First-principles data

LDA (VWN) predicts that TiMoN2 (space group P3m1) has a density of states within about 0.4 eV of the Fermi energy of 0.508 states/eV per atom and a largest atomic spin magnetic moment of 0.000 μB.
DFT-PBE gives the (010) surface of Ga3Sn (space group Cm) (7.8 Å film) an average nearest-neighbor distance of 2.605 angstrom, an extent of the slab's atomic coordinates along the surface normal of 5.170 angstrom and a separation of the closest pair of atoms of 2.518 angstrom.
TPSS gives substitutional gallium on the aluminum site (14-fold site) in tetragonal Al8Mn4Zr (space group I4/mmm, No. 139) (6.25% Ga doping) a density of states within about 0.4 eV of the Fermi energy of 0.618 states/eV per atom.
DFT-PBEsol gives substitutional boron on the silicon site in rhombohedral WSiC2 (space group R3m, No. 160) (1 in every 7 substituted) a lattice parameter a of 3.068 angstrom, a unit cell dimension c of 16.82 angstrom, a doped-site bond distance d_avg, averaged over the 4 nearest neighbours of 1.885 angstrom and a ΔV_atom/V_atom of -0.936 %.
PBE+D3(BJ) gives a sheet of Ga2TeSe (remark: doubtful) a valence band maximum below the vacuum level of 5.5 eV.
PET-OMat-S (machine-learned potential) predicts that monoclinic Ga2Al2As3Bi (space group Pm, No. 6) has a G_VRH of 32.30 GPa, a VRH-averaged elastic modulus E of 80.49 GPa and a νH of 0.246.
r2SCAN+D3(BJ) gives trigonal MoWS3Se (space group P3m1, No. 156) a computed widest band gap in the vicinity of the Fermi level of 0.986 eV and a computed energy separation between the highest filled and lowest empty states of 0.986 eV.
HSEsol gives the (11-20) surface of rhombohedral ZnHgSeTe (space group R3m, No. 160) (6.5 Å thick layer) a computed direct band gap of 1.740 eV.
DFT-PBE predicts that orthorhombic Ti2N2S (space group Cmc21, No. 36) has an electron effective mass of 0.96 m0.
DFT-r2SCAN gives the (10-10) surface of rhombohedral CoF3 (space group R-3c, No. 167) (7.4 Å thick layer) (remark: not the ground state) a magnetic moment of 1.0 μB/atom.
DFT-r2SCAN gives substitutional phosphorus on the sulfur site (3-fold site) in a sheet of Bi4S3Te3 (1 in every 6 substituted) a total spin magnetic moment of the cell of 1 μB and a largest atomic spin magnetic moment of 0.262 μB.
DFT-HSE06 predicts that the (11-20) surface of 9R-ZnS (3.8 Å thick layer) has a CBM depth below vacuum of 2.7 eV. In the lab, ZnS (zincblende, F-43m) shows an electron affinity of 3.9 eV.
revPBE gives InBi (space group P4/nmm) (remark: doubtful) a density of states within about 0.2 eV of the Fermi energy of 0.278 states/eV per atom.
PET-OMAD-S (machine-learned potential) predicts that orthorhombic InAlGa2As3Sb (space group Pmm2, No. 25) has a K0 of 57 GPa.
SCAN predicts that the (001) surface of NaCl-type YbS (14.1 Å thick layer) (remark: 4f levels left out) has a valence band maximum below the vacuum level of 5.2 eV.
MACE-MPA-0 (machine-learned potential) gives monoclinic Re2SbS2 (space group P21/m, No. 11) a G_VRH of 45.09 GPa, a VRH-averaged elastic modulus E of 114.2 GPa, a highest Γ-point phonon frequency of the simulation cell of 369.1 cm-1, a νH of 0.267, a polycrystalline P-wave velocity of 3.762 km s⁻¹ and a polycrystalline transverse sound velocity of 2.122 km s⁻¹.
SevenNet-l3i5 (machine-learned potential) predicts that the (110) surface of rock-salt SnSe (space group Fm-3m, No. 225) (10.5 Å thick layer) has a γ_surf of 0.3 J/m^2.
revPBE gives Si2GeC (space group P-4m2) a computed energy gap of 0.0 eV.
DFT (LDA) gives the (100) surface of tetragonal NiTiSi (space group P4/nmm, No. 129) (9.0 Å thick layer) an E_vac − EF of 4.2 eV.
PBE+D3 gives AlAs a computed energy gap of 1.6 eV. As measured, it has a band gap of 2.16 eV (approximate).
DFT-PBEsol gives the (10-10) surface of Hf3As2S3 (space group P-62m) (6.2 Å film) an average nearest-neighbor distance of 2.423 angstrom, an extent of the slab's atomic coordinates along the surface normal of 4.449 angstrom and a separation of the closest pair of atoms of 2.237 angstrom.
DFT-PBEsol gives the (110) surface of monoclinic Li3Na3Cl4I2 (space group P2/m, No. 10) (6.9 Å thick layer) a CBM depth below vacuum of 2.0 eV.
MACE-MPA-0 (machine-learned potential) gives monoclinic IrRu2TiO8 (space group P2/m, No. 10) a volume per atom of 11 Å^3/atom.
PET-OMat-S (machine-learned potential) gives monoclinic Ni5Fe3 (space group P2/m, No. 10) a volume per atom of 10 Å^3/atom.